DFT results

| Formula | Symmetry | Theory | Remark | Average electron effective mass [mₑ] |
|---|---|---|---|---|
| Ba2ZrPdO6 | Fm-3m | DFT (r2SCAN) | doubtful | 0.38 |
| AuIrS2 | R-3m | mBJ | - | 0.43 |
| SnGeSeTe | R3m | BEEF-vdW | - | 0.23 |
| BSiPN4 | R3 | DFT (r2SCAN) | - | 1.56 |
| RaSrBr4 | R-3m | DFT (r2SCAN) | - | 0.32 |
| BaMnZnF6 | P312 | rMS-RPBEl | - | 0.57 |
| BaAg2HfS4 | I222 | DFT (r2SCAN) | doubtful | 0.81 |
| LiSr2AgP2 | P-6m2 | r²SCAN+D4 | - | 0.41 |
| SrAu2SiS3Se | P1 | DFT (LDA) | - | 0.28 |
| ScCuSSe | P3m1 | DFT (LDA) | - | 0.86 |
| AlB4N5 | I-4 | rSCAN | - | 0.41 |
| Ga3AlSb2As2 | Pmm2 | DFT (r2SCAN) | doubtful | 0.14 |